DFT results

crystal	symmetry	method	result
Ca2CuAg	No. 38	DFT (r2SCAN)	plasma frequency 4.95 eV; rms Fermi velocity 6.45 ×10⁵ m/s; resistivity times mean free path 14.1 ×10⁻¹⁶ Ω m²; lowest plasma frequency 4.24 eV; highest plasma frequency 5.97 eV; resistivity times mean free path along best axis 10.3 ×10⁻¹⁶ Ω m²
GeVTe6	No. 12	r2SCAN+rVV10	gap slope with pressure -100 meV/GPa; theoretical gap slope with log volume 2.21 eV; theoretical least direct gap slope with log volume 1.11 eV; log moment slope with log volume 0.63; hydrostatic bulk modulus 22.1 GPa
Rh4Zn2GaSi	P4/mmm	DFT (r2SCAN)	interband ε2 (0.5 eV) 13; interband ε2 (0.75 eV) 14; interband ε2 (1 eV) 17; interband ε2 (1.25 eV) 22; interband ε2 (1.5 eV) 21; interband ε2 (2 eV) 18
LaCo2In5	Immm	DFT (r2SCAN)	shear modulus 34.7 GPa; Young's modulus 89.0 GPa; Poisson ratio 0.28; density 7.92 g/cm³; hydrostatic bulk modulus 68.3 GPa; universal anisotropy index 0.33